[HSE06 on r2SCAN geometries] amorphous InGaZnO_x (In/Ga/Zn molar ratio 5/1/3), In atom (neighbours O at 2.04, 2.11, 2.22 and 2.23 Å; H at 1.84 Å; nearest metal In at 3.14 Å; 1.84 Å from the defect) at an O vacancy with one H 2.5 Å away (charge -1; as H on metal; the missing O was bonded to 2 In, 1 Ga and 1 Zn; the metals nearest to the vacant site are In at 1.8 Å, In at 1.9 Å, In at 2.7 Å, In at 3.3 Å and Ga at 3.6 Å) (remark: such values missed their lab check, which had only other elements; a learned potential made the glass; it may ionize in a larger cell; metals trap two of the electrons, and in HSE06 such forms are almost never as stable as charge +1): ¹¹⁵In quadrupolar coupling constant C_Q = 285 MHz, EFG asymmetry parameter η = 0.63
[HSE06 ΔSCF on r2SCAN+rVV10 geometries] bare GaAs (110) substrate, B atom (bonded to 3 Cl, and to As of the surface) of intact adsorbed BCl3, coverage 0.74 per nm² (remark: its lab check passed, but had no case like this): B 1s core ionization energy (relative to the vacuum level of the surface with no adsorbate, calibrated using one experimental peak) = 196.93 eV
[RPBE ΔSCF on r2SCAN+rVV10 geometries] bare W(110), F atom (in F3W; bonded to W) of the adsorbed product of the step WF4* → WF3* + F* (earlier: WF6 dissociates at its bond to F, then the fragment gives F to the face), coverage 0.88 per nm² (remark: its lab check passed, but had no case like this; the product may have lower forms): F 1s core-level binding energy (CLBE, Fermi-level reference, aligned to one measured peak) = 683.48 eV
[PBE0-D3(BJ)//ωB97X-D3(BJ)] the product complex of the gas-phase abstraction Rh(EtCp)(CO)2 + O → Rh(cyclo[C(CH2CH2)CHCHCHCH])(CO)2 + OH, triplet (remark: not checked against measurements): H_rel (298 K, separated reactants as zero) = -79.0 kJ mol⁻¹